Computed values

Y2Cr4Ga3N3 (C2/c) | DFT (r2SCAN) | computed band gap 0.42 eV